First-principles data

Within GGA-PBEsol, NbIr (Pmma) (remark: not checked against measurements; the lattice has imaginary phonons at 295 K in one or more functionals) is found to have a SF, summed over both spins of 37.8 Å⁻², an average Fermi velocity of 5.32 ×10⁵ m/s and a N(EF) of 0.774 states/(eV atom).
anti-rutile dititanium nitride was studied in LAK (remark: not checked against measurements), where its SF, summed over both spins equals 23.8 Å⁻², its average Fermi velocity equals 4.22 ×10⁵ m/s and its N(EF) equals 0.444 states/(eV atom).
L10 GaTi was studied in TASK (remark: not checked against measurements), where its SF, summed over both spins equals 31.0 Å⁻², its average Fermi velocity equals 5.57 ×10⁵ m/s and its N(EF) equals 0.557 states/(eV atom).
Within LAK, LiRuGa2 (Fm-3m) (remark: not checked against measurements) is found to have a SF, summed over both spins of 34.7 Å⁻², an average Fermi velocity of 8.10 ×10⁵ m/s and a N(EF) of 0.386 states/(eV atom).
Within TASK, B2 AgLi (remark: not checked against measurements) is found to have a SF, summed over both spins of 30.2 Å⁻², an average Fermi velocity of 13.1 ×10⁵ m/s and a N(EF) of 0.235 states/(eV atom).